N replacing O, with added F, close to the interface of the a-SiO2/a-InGaZnO4 heterostructure, model no. 2, 6.4 angstroms inside the InGaZnO4 (amorphous) from interface 1 by HSE06 (remark: one site in one model; this method missed its lab check) -> 14N isotropic hyperfine interaction at the main spin-bearing atom, charge state +1 37.1 MHz
model SiOCH: methylated a-SiO2, 2.8 Si-CH3 nm⁻², 1.4 OH nm⁻², reaction O-H* + Si(OH)(OtBu)3 → O-Si(OH)(OtBu)2* + tBuOH (Si(OH)(OtBu)3 = tris(tert-butoxy)(hydroxy)silane), surface cell area 1.45 nm² by r²SCAN+rVV10 (remark: one patch of a glass that a learned potential made; the slab may have a lower form) -> H–O separation at the saddle point for the bond that forms 1.06 Å, Si–O separation at the saddle point for the bond that forms 2.14 Å, dTS(O–H) of the bond cleaved in the reaction 1.41 Å, dTS(Si–O) of the bond cleaved in the reaction 1.78 Å, lower limit on the imaginary-mode wavenumber at the TS 212 cm-1, ZPE correction to the transition-state energy, relative to the separated reactants 0.02 eV
monoclinic ZrO2, N incorporated on the O sublattice (N_O), charge +2, spin 1/2, on the O site with 3 Zr at a mean 2.09 Å, about C1 symmetry, nucleus: N with 1 O at 1.38 Å and 2 Zr at 2.15 to 2.26 Å, part of the defect and with the most spin by HSE06 -> isotropic part of the nitrogen-14 hyperfine tensor 32.6 MHz, ¹⁴N dipolar HFCC A_dip (A∥ = A_iso + 2A_dip) 39.7 MHz, CQ(¹⁴N) -6.84 MHz, quadrupolar asymmetry parameter ηQ 0.51, Voronoi atomic spin population ρ 0.775 electrons, PAW-sphere s spin population of the atom 0.021 electrons
clean TiN(100), reaction WF6 → WF5* + F* at a full inhibitor layer of aniline (bound by aniline → C6H6N* + ½ H2; 4.5 per nm²), surface cell area 1.78 nm² by r²SCAN+rVV10 (remark: not checked against measurements; other bonds change too) -> reaction energy with the products still adsorbed, referenced to the separated reactants -2.00 eV
(33-67)[1-100] symmetric tilt grain boundary of hcp Ru by PBEsol + Landauer transport (remark: the same calculation in r2SCAN missed its lab check) -> AR 0.554 fΩ m², 1 − T̄ (T̄ = mean electron transmission probability) 48.5 %, specific Landauer conductance (per unit area) 0.8759 ×10¹⁵ S/m²
pristine Cu(111), full inhibitor layer of 1,2-ethanedithiol (bound by ethanedithiol → C2H5S2* + ½ H2), 1.48 nm² slab cell, inhibitor loading 6.1 molecules/nm² by rev-vdW-DF2//r²SCAN+rVV10 (remark: r2SCAN+rVV10 missed its lab check on layers' densities and losses) -> average reaction energy per molecule -1.27 eV, reaction energy of putting back the most weakly held molecule -1.50 eV
amorphous InGaZnO4 of low density (5.24 g/cm³), O atom (bonded to 3 In and 1 Zn; 3.63 Å from the defect) at an O vacancy (charge 0; the missing O was bonded to 2 Ga and 1 Zn; nearest metals Zn at 1.5 Å, Ga at 1.5 Å, Ga at 2.6 Å, In at 3.3 Å and In at 3.8 Å) by r2SCAN (remark: not checked against measurements; a learned potential made the glass; includes a lasting rearrangement of the glass; with the core hole its sign may differ) -> initial-state ΔBE(O 1s) vs. the O mean in the defect-free film -0.25 eV, ΔEB(O 1s, initial state) with respect to the same site in the defect-free cell -0.12 eV
single S atom adsorbed on free-standing puckered SnS monolayer by dielectric-dependent range-separated hybrid r²SCAN (remark: such values missed their lab check) -> trap level Et − Ev (0/−2) 2.26 eV, trap depth Ec − Et (0/−2) 0.82 eV, ε(0/-2) − E_vac -3.41 eV
aqueous cleavage of the Si-N bond of Si(NH2)2-NH in the ring Si(NH2)2NH(SiH2NH) (a cluster model of silicon nitride) by F⁻, plus 3 explicit H2O, etchant conc. 1 M, proceeding associatively by PBE0-D3(BJ)/SMD//B3LYP-D4 (remark: this method missed its lab check) -> G_rel of the reactant complex (RC) at 25 °C, with the infinitely separated reactants set to zero 27.8 kJ/mol, Gibbs free energy of the first transition state (Si-F bond formation) relative to the separated reactants at 25 °C 57.3 kJ/mol, ΔG of the first intermediate (adduct) vs. separated reactants at 25 °C 20.1 kJ/mol, ΔG of TS2 vs. separated reactants (H transfer, 25 °C) 25.2 kJ/mol, second-intermediate free energy referenced to the free reactants (adduct, 25 °C) 20.5 kJ/mol, Gibbs energy ΔG of the post-reactive complex relative to the reactants at infinite separation (25 °C) -51.0 kJ/mol
gas-phase dissociation SnMe3F → SnMe2F + CH3 by PBE0-D3(BJ)//ωB97X-D3(BJ) (remark: not checked against measurements) -> bond dissociation energy D_0 2.87 eV
surface decomposition of SiH2F2* to SiHF2* + H* on the Si termination of TiSi2(111) in the C54 phase by r²SCAN+rVV10//rev-vdW-DF2 (remark: the same calculation in rev-vdW-DF2 missed its lab check; the path may rise further; only an estimate, as no saddle converged) -> forward barrier Ea,fwd, referenced to the adsorbed reactant 0.04 eV, apparent activation energy relative to the gas-phase reactant -0.41 eV
Rh (space group Fm-3m, No. 225), P_Rh at the ISF on the (111) plane by RPBE on r²SCAN geometries (remark: not checked against measurements; a lower structure may be missing) -> segregation energy at the site closest to the fault plane (negative = bound) -0.136 eV
Cl-terminated Si0.5Ge0.5(100)-(2×1) (one Cl per dimer atom), recoil ejection of SiCl from the surface, SiCl with 3 Si-Ge bonds to the surface given 7.69 eV of translational energy straight out along the normal, its Si starting 2.03 Å under the highest atom, single run in a 1.22 nm² cell at 0 K by r²SCAN molecular dynamics -> change in potential energy ΔU at t = 12.38 fs 1.10 eV, change in potential energy ΔU at t = 24.25 fs 2.81 eV, change in potential energy ΔU at t = 37.85 fs 4.15 eV, change in potential energy ΔU at t = 54.86 fs 4.80 eV, change in potential energy ΔU at t = 74.87 fs 4.77 eV, change in potential energy ΔU at t = 98.87 fs 5.14 eV
gas-phase reaction SiH3(SH) → SiH2 + H2S by r²SCAN-D4//PBE0-D3(BJ) (remark: not checked against measurements) -> ΔH_298K for the reaction 296.3 kJ/mol
α-Al2O3(0001)-supported Mg_3 cluster (bare support), before reaction with the surface by r²SCAN+rVV10 (remark: this method missed its lab check) -> energy of the heaped or upright form less the flat-lying form 1.09 eV
reaction Ti(CH3CH(CH2)CH3)(N(CH3)2)2Cl* + H* → Ti(N(CH3)2)2Cl* + CH3CH(CH3)CH3* on Al-terminated Al3Ti(110) by harmonic transition-state theory on optB88-vdW//rev-vdW-DF2 (remark: the same calculation in rev-vdW-DF2 missed its lab check on barriers) -> log10 of the forward rate coefficient in s⁻¹ per surface site at 200 °C, for unit coverages of the reactants 9.2, log10 of the forward rate coefficient in s⁻¹ per surface site at 300 °C, for unit coverages of the reactants 10.0, log10 of the forward rate coefficient in s⁻¹ per surface site at 400 °C, for unit coverages of the reactants 10.5, log10 of the reverse reaction rate per site in s⁻¹ at unit coverages and 300 °C -1.5
wurtzite AlN (space group P63mc), B on Al's site next to a vacancy of N, in its lowest form at each charge by r2SCAN (remark: not checked against measurements) -> relaxation volume ΔV_rel of the +1 charge state, Fermi energy at the valence band edge -8.2 Å^3, Ω_rel for q = +1 with EF at the conduction-band minimum -1.5 Å^3, dΔE_f/dε for (001) in-plane biaxial strain (positive in tension), q = +1, εF = 0 at the VBM 212 meV/%, dE_f/dε for uniaxial stress ∥ [100] (ε > 0 in tension, q = +1, EF = E_VBM, min. over orientations) 35 meV/%, maximum strain derivative of the defect formation energy over orientations, uniaxial tension along [100], charge state +1, Fermi level at the VBM 158 meV/%
H-passivated Si(111) with a single H on every outermost Si atom, reaction Si-H* + ZrCl4 → Si-ZrCl3* + HCl (ligand exchange on a hydrogen-ended surface), cell area 1.15 nm² by HSE06-D3(BJ)//r²SCAN+rVV10 (remark: not checked against measurements) -> ΔE‡ relative to the adsorbed reactants 1.90 eV, energy of the activated complex with the isolated reactants taken as zero 1.31 eV, back-reaction barrier from the surface-bound products 0.36 eV, overall Ea (max. rise from any state to a later state, incl. desorption) 1.90 eV
a-InGaZnO (In:Ga:Zn = 4:1:1), O atom (bonded to 3 In and 1 Ga at 1.91 to 2.21 Å), quenched, defect-free, sample ID 1 by HSE06 on r²SCAN geometries (remark: such values missed their lab check; a learned potential made the glass) -> ¹⁷O C_Q 1.68 MHz
gas-phase dissociative ionization e⁻ + Ni(OH)(Me-amd) → Ni(Me-amd) + OH⁺ + 2 e⁻, Me-amd: N,N'-dimethylacetamidinato by ωB97M-V//ωB97X-D3(BJ) (remark: not checked against measurements) -> thermochemical reaction threshold ΔE(0 K) 16.85 eV
Ge(100)-(2×1), with one H on each dimer atom, band of the umbrella of CH3 bonded to N (2 modes per cell) at the reacting site after the step Ge-H* + SiMe3(NMe2) → Ge-NMe2* + SiHMe3, 1.3 nm² cell by rev-vdW-DF2 (remark: the product may have lower forms) -> harmonic vibrational frequency (intensity-weighted average) 1397 cm-1
TaN (space group P-6m2, No. 187), F hopping between interstitial positions, in the direction of most rapid transport, [001] by r²SCAN + harmonic transition-state theory (remark: not checked against measurements; a lower path may have been missed) -> log₁₀ D (D in m²/s) at 100 °C -57.5, log₁₀ D (D in m²/s) at 400 °C -34.5, log₁₀ D (D in m²/s) at 800 °C -23.9, apparent activation energy of the diffusion coefficient at 400 °C 3.82 eV, log10 of the diffusion pre-exponential factor D0 (m²/s) at 400 °C -5.9
tetragonal (P42/nmc) HfO2 with Ce on 6.25% of the cation sites, clamped to the polar phase's (111) plane at +2% biaxial strain, in its own lowest orientation, one quasi-random Hf30Ce2O64 cell by HSE06 on r²SCAN+rVV10 geometries (remark: the same calculation in r2SCAN+rVV10 missed its lab check; the tetragonal cell is distorted, and is tetragonal only on average) -> relative energy (polar Pca2_1 film = 0) 31.9 meV per formula unit
gas-phase reaction HfH3 → HfH2 + H by a collision-limit estimate on PBE0-D3(BJ) (remark: not checked against measurements) -> log10 of the upper limit to the high-pressure-limit rate constant (s⁻¹) at 200 °C -18.0, log10 of the upper limit to the high-pressure-limit rate constant (s⁻¹) at 300 °C -12.1, log10 of the upper limit to the high-pressure-limit rate constant (s⁻¹) at 400 °C -8.0
[Pb(C3H4N2)(H2O)4]²⁺ in aqueous solution, roughly square pyramidal, singlet, ligand bound by 1 ring N, protonated at ring N; ligand, in any protonation state: pyrazole by ωB97M-V/SMD//B3LYP-D4 with no outer waters -> IAO partial charge of Pb 1.34 e, intrinsic atomic orbital charge on the pyrazole ligand 0.20 e, average intrinsic atomic orbital (IAO) charge per coordinated water molecule 0.12 e, IAO partial charge of the most positively charged hydrogen atom 0.433 e
Pca2₁ ZrO2 with Y on 3.12% and Ta on 3.12% of the cation sites, no applied stress, one SQS realization with cell contents Zr30YTaO64 by r2SCAN (remark: not checked against measurements) -> ⟨ε∞⟩ 5.03
SiHF3/Ir(111) adsorption system by optB88-vdW//rev-vdW-DF2 (remark: the same calculation in rev-vdW-DF2 missed its lab check) -> E_ads (negative if bound) -0.29 eV, ΔEf (vs. HF(g), SiH4(g), H2(g)) -4.36 eV
NH2- and NH-covered beta-phase Si3N4(0001) (6.0 and 6.0 per nm², respectively), N atom (in Cl2H2HfN; bonded to 2 H and Hf; accepting an H bond from N) of the adsorbed product of the step N-HfCl3* + NH3 → N-HfCl2(NH2)* + HCl (earlier: HfCl4 binds at N-H and loses Cl as HCl), at a coverage of 0.67/nm² by r²SCAN+rVV10 (remark: the product may have lower forms) -> N–H bond length 1.02 Å, N–Hf bond length 2.11 Å, H···A distance as acceptor A in N–H···A 2.26 Å, height relative to the topmost heavy atom of the surface before adsorption 1.3 Å
wurtzite ZnO with Na on 4.17% of the cation sites and Y on 4.17% of the cation sites, stress-free, one quasi-random Zn44Na2Y2O48 cell, single domain by HSE06 (remark: the same calculation in r2SCAN+rVV10 missed its lab check) -> piezoelectric strain coefficient d33 14.9 pm/V, piezoelectric strain coefficient d31 -6.7 pm/V, piezoelectric strain coefficient d15 -10.4 pm/V, d33,f (clamped film, along c) 7.52 pm/V
amorphous Si-O-C network in which 9% of the atoms are C and none are H (model stoichiometry Si42C10O64), one Xe atom, transition state at a single cell's bottleneck: centre to nearest atom of the empty glass 2.31 Å, ring composition 7 Si and 7 O, shortest guest–glass separation Xe···O 2.70 Å by r²SCAN+rVV10 (remark: the glass is a bond-switching model) -> Bader topological charge of Xe 0.07 e, greatest distance moved by any atom of the glass 0.50 Å, deformation energy of the glass 1.03 eV
the aqueous cleavage of the Si-C bond of Si(OH)2F-CH3 (a cluster model of a low-k organosilicate) by HF2⁻, 3 further explicit waters, etchant at 1 mol/L, direct path with no adduct by r²SCAN-D4/SMD//B3LYP-D4 (remark: this method missed its lab check) -> Gibbs free energy of activation ΔG‡ at 25 °C for the greatest climb from the reactants or any previously reached minimum 126.7 kJ/mol, log10 of the Eyring rate constant per bond (s⁻¹) at 25 °C and 1 M etchant -9.4
α-MoSi2 by PBEsol (remark: not checked against measurements) -> ρ₀λ product along a (constant mean free path approximation) 58.6 ×10⁻¹⁶ Ω m², resistivity–mean free path product for transport along c, constant-λ approximation 41.1 ×10⁻¹⁶ Ω m², directionally averaged resistivity–mean free path product, constant-λ approximation 51.3 ×10⁻¹⁶ Ω m²